DFT results

| Crystal | Theory | Remark | Result |
|---|---|---|---|
| KO(111)/InP(111)B | r2SCAN+rVV10 | - | work of separation 0.801 J/m²; minimum interfacial distance 2.09 angstrom; interface dipole barrier -2.26 eV |
| Er₂O₂Se(011̄1)/AgScSe₂(101̄2), lattice match 4 | r2SCAN+rVV10 | - | work of separation 0.644 J/m²; minimum interfacial distance 2.06 angstrom; interface dipole barrier -0.780 eV |
| NiSi(011)/CaNb₂O₄(011) | r2SCAN+rVV10 | this method failed a lab check: work of separation | work of separation 2.81 J/m² |
| AlN(112̄0)/Cr₂O₃(011̄2) | r2SCAN+rVV10 | - | work of separation 3.60 J/m²; minimum interfacial distance 1.83 angstrom; interface dipole barrier -0.0359 eV |
| Mg₂NF(001)/Ba₃V₂O₈(0001) | r2SCAN+rVV10 | - | work of separation 0.588 J/m²; minimum interfacial distance 2.09 angstrom; interface dipole barrier 1.96 eV |
| Al(100)/TlBiTe₂(101̄1), lattice match 4 | r2SCAN+rVV10 | this method failed a lab check: work of separation | work of separation 0.731 J/m² |
| NiGe(001)/Cu(100) | r2SCAN+rVV10 | - | work of separation 2.70 J/m²; minimum interfacial distance 2.30 angstrom; ΔΦ (NiGe relative to Cu) -0.221 eV |
| R-3 La4Ti3O12(10-14) on P63mc ZnO(11-20) | r2SCAN+rVV10 | - | work of separation 1.51 J/m²; minimum interfacial distance 1.97 angstrom; interface dipole barrier -1.35 eV |
| Pt(111)/Ta₂Se(001) | r2SCAN+rVV10 | - | work of separation 1.47 J/m²; minimum interfacial distance 2.45 angstrom; ΔΦ (Pt relative to Ta₂Se) 2.09 eV |
| SrZn₂As₂(0001)/MgI₂(0001) | r2SCAN+rVV10 | - | work of separation 0.303 J/m²; minimum interfacial distance 3.16 angstrom; interface dipole barrier 1.05 eV |
| AgInTe₂(001)/BaSnO₃(100) | r2SCAN+rVV10 | - | work of separation 0.761 J/m²; minimum interfacial distance 2.19 angstrom; interface dipole barrier 1.24 eV |
| P63/mmc Ti(10-10) on Pmmn RuB2(001) | r2SCAN+rVV10 | - | work of separation 6.57 J/m²; minimum interfacial distance 2.32 angstrom; ΔΦ (Ti relative to RuB₂) 0.272 eV |
| ZrGe₂(010)/cubic TaN(100), lattice match 2 | r2SCAN+rVV10 | - | work of separation 2.46 J/m²; minimum interfacial distance 2.69 angstrom; ΔΦ (ZrGe₂ relative to TaN) 2.01 eV |
| CaSe(100)/BaTe₃(001) | r2SCAN+rVV10 | - | work of separation 0.247 J/m²; minimum interfacial distance 3.32 angstrom; interface dipole barrier -0.149 eV |
| Pnma Ni2Si(001) on Fm-3m TiN(100), fit 2 | r2SCAN+rVV10 | - | work of separation 2.30 J/m²; minimum interfacial distance 1.87 angstrom; ΔΦ (Ni₂Si relative to TiN) 1.85 eV |
| P212121 GeF2(011) on Fm-3m KBr(100) | r2SCAN+rVV10 | - | work of separation 0.314 J/m²; minimum interfacial distance 2.66 angstrom; interface dipole barrier 0.574 eV |
| Sm₂O₂Te(103)/CuGaSe₂(101) | r2SCAN+rVV10 | - | work of separation 0.579 J/m²; minimum interfacial distance 1.93 angstrom; interface dipole barrier -0.658 eV |
| CsF(100)/Ba₃In₂O₆(001) | r2SCAN+rVV10 | - | work of separation 0.822 J/m²; minimum interfacial distance 2.72 angstrom; interface dipole barrier -0.979 eV |
| Pt(100)/Fe₃Al₂Si₄(001), lattice match 3 | r2SCAN+rVV10 | - | work of separation 5.44 J/m²; minimum interfacial distance 2.22 angstrom; ΔΦ (Pt relative to Fe₃Al₂Si₄) 1.21 eV |
| P63/mcm Zr5Ge3(10-10) on P63/mmc ScAl3C3(0001) | r2SCAN+rVV10 | this method failed a lab check: work of separation | work of separation 2.95 J/m² |
| LuMg(111)/trigonal La₂O₃(0001) | r2SCAN+rVV10 | this method failed a lab check: work of separation | work of separation 1.53 J/m² |
| Fddd TiSi2(001) on P63mc CdS(0001)A | r2SCAN+rVV10 | this method failed a lab check: work of separation | work of separation 1.34 J/m² |
| Mo₃B₂(100)/Al(100) | r2SCAN+rVV10 | - | work of separation 4.28 J/m²; minimum interfacial distance 2.20 angstrom; ΔΦ (Mo₃B₂ relative to Al) -0.446 eV |
| Rh(111)/SiB₃(110) | r2SCAN+rVV10 | this method failed a lab check: work of separation | work of separation 3.98 J/m² |
| InVO₄(011)/RuS₂(100) | r2SCAN+rVV10 | - | work of separation 0.953 J/m²; minimum interfacial distance 2.09 angstrom; interface dipole barrier 0.685 eV |
| hexagonal MoS₂(0001)/CaTe(100) | r2SCAN+rVV10 | - | work of separation 0.320 J/m²; minimum interfacial distance 3.49 angstrom; interface dipole barrier 0.149 eV |
| PdSe(110)/CuInSe₂(101) | r2SCAN+rVV10 | - | work of separation 0.421 J/m²; minimum interfacial distance 2.32 angstrom; interface dipole barrier 0.211 eV |
| I-4 Ni3P(110) on I-42m Cu2ZnGeS4(110) | r2SCAN+rVV10 | this method failed a lab check: work of separation | work of separation 1.07 J/m² |
| Cu₂CdGeTe₄(103)/rhombohedral MoS₂(0001) | r2SCAN+rVV10 | - | work of separation 0.251 J/m²; minimum interfacial distance 2.28 angstrom; interface dipole barrier 0.0724 eV |
| P-6m2 WN(10-10) on Pnma LaAsTe(001) | r2SCAN+rVV10 | this method failed a lab check: work of separation | work of separation 1.18 J/m² |
| Ir(110)/TiAl(110) | r2SCAN+rVV10 | - | work of separation 5.74 J/m²; minimum interfacial distance 2.36 angstrom; ΔΦ (Ir relative to TiAl) 0.843 eV |
| NiAl(110)/Cu(110) | r2SCAN+rVV10 | - | work of separation 3.12 J/m²; minimum interfacial distance 2.37 angstrom; ΔΦ (NiAl relative to Cu) 0.396 eV |